DFT results

Calculations on the band of the bend of SiH bonded to Ge and two Si (mixed with the bend of SiH bonded to three Si; 2 modes per cell) at the reacting site after the step SiHCl3(g) → SiHCl2* + Cl* (at two bonded surface atoms (bare Ge and bare Ge)) on otherwise H-covered Si(110) (1.3 nm² cell) with r2SCAN+rVV10 (remark: the product may have lower forms) yield a relative contribution of the named vibration to the band of 79 %.
With r2SCAN+rVV10, we obtain for the band of the wag of CH2 bonded to C and three Ru (one mode per cell) at the reacting site before the step ZnEt* → Zn* + Et* (earlier: ZnEt2 dissociates at its bond to Et) on Ru(0001) with no preadsorbed species (cell covering 1.0 square nanometres) a relative contribution of the named vibration to the band of 71 %.
With r2SCAN+rVV10, we obtain for the band of the symmetric Zn-O stretch of O bonded to Al and three Zn (mixed with the motion of the slab's own bonds; one mode per cell) at the reacting site before the step AlMe2* → AlMe* + Me* (earlier: AlMe3 monomer dissociates at its bond to Me) on bare amorphous InGaZnO4 (1.2 nm² cell) (remark: one small patch, and a learned potential made the glass; less sure, as it couples to atoms that were held) a relative contribution of the named vibration to the band of 52 %.
With r2SCAN+rVV10, we obtain for the band of the umbrella of CH3 bonded to N (mixed with the antisymmetric deformation of CH3 bonded to N; 7 modes per cell) at the reacting site after the step Hf(NMe2)4 → Hf(NMe2)3* + NMe2* on bare AlN(10-10) (0.9 nm² cell) (remark: the product may have lower forms) a relative contribution of the named vibration to the band of 77 %.
Calculations on the band of the rock of CH3 bonded to Si (mixed with the wag of NH2 bonded to Si; the 4th highest in wavenumber of 4 such; one mode per cell) at the reacting site after the step N-H* + SiMe3(NMe2) → N-SiMe3* + HNMe2 on Si<sub>3</sub>N<sub>4</sub> (amorphous, surface NH<sub>2</sub>: 4.3 nm⁻², surface NH: 4.3 nm⁻²) (cell covering 1.2 square nanometres) with r2SCAN+rVV10 (remark: one small patch, and a learned potential made the glass; the product may have lower forms) yield a relative contribution of the named vibration to the band of 58 %.
With r2SCAN+rVV10, we obtain for the band of the bend of OH bonded to two Hf (the 3rd highest in wavenumber of 5 such; 3 modes per cell) at the reacting site before the step O-H* + HfCl4 → O-HfCl3* + HCl on hydroxylated (001)-oriented monoclinic HfO<sub>2</sub> surface with 7.6 × 10¹⁴ bridging OH/cm² (cell covering 1.1 square nanometres) (remark: less sure, as it couples to atoms that were held) a relative contribution of the named vibration to the band of 75 %.
With r2SCAN+rVV10, we obtain for the band of the bend of CH bonded to two C and Ru (the 4th highest in wavenumber of 5 such; 2 modes per cell) at the reacting site after the step O-H* + Ru(EtCp)2 → O-Ru(EtCp)* + EtCpH on hydroxylated α-Al<sub>2</sub>O<sub>3</sub>(0001) slab bearing 15.3 bridging OH per square nanometer of surface (cell covering 1.4 square nanometres) (remark: the product may have lower forms) a relative contribution of the named vibration to the band of 51 %.
With r2SCAN+rVV10, we obtain for the band of the antisymmetric stretch of H bonded to Mo and Si (mixed with the symmetric stretch of H bonded to Mo and Si; one mode per cell) at the reacting site after the step SiH2Cl* → SiH2* + Cl* (earlier: SiH2Cl2 dissociates at its bond to Cl) on Mo(110) with no preadsorbed species (cell covering 1.1 square nanometres) (remark: the product may have lower forms) a relative contribution of the named vibration to the band of 62 %.
Calculations on the band of the skeletal bend at C bonded to O and Ru (mixed with the skeletal bend at Ru bonded to seven C and O; antisymmetric Ru-C stretch of C bonded to O and Ru; the 2nd highest in wavenumber of 3 such; one mode per cell) at the reacting site before the step O-Ru(C5H5)(CO)2* + H2O → O-Ru(OH)(CO)2* + CpH (earlier: RuCpEt(CO)2 binds at O-H and loses Et as C2H6) on alpha-cristobalite SiO<sub>2</sub> (101) surface carrying 4.9 × 10¹⁴ single silanols/cm² (cell covering 1.6 square nanometres) with r2SCAN+rVV10 yield a relative contribution of the named vibration to the band of 40 %.
With r2SCAN+rVV10, we obtain for the band of the skeletal bend at N bonded to two C, Ga and Hf (mixed with the skeletal bend at Ga bonded to four N; one mode per cell) at the reacting site after the step Hf(NMe2)4 → Hf(NMe2)3* + NMe2* on bare (10-10) surface of GaN (cell covering 1.0 square nanometres) (remark: the product may have lower forms) a relative contribution of the named vibration to the band of 36 %.
Calculations on the band of the Mo-Cl stretch of Cl bonded to Mo (mixed with the skeletal bend at Mo bonded to Cl and three O; one mode per cell) at the reacting site after the step O-H* + MoO2Cl2 → O-MoO2Cl* + HCl on Ge(100)-(2×1) surface made up of H–Ge–Ge–OH dimers with all OH groups on one side of the row (cell covering 1.3 square nanometres) with r2SCAN+rVV10 (remark: the product may have lower forms) yield a relative contribution of the named vibration to the band of 64 %.